DFT results

| Formula | Symmetry | Functional | Result |
|---|---|---|---|
| Ba3PtO4 | I4/mmm | GAM | mean electron mass 0.86 electron masses |
| K2CaSnS4 | P2/m | PBEsol | bulk modulus 41 GPa |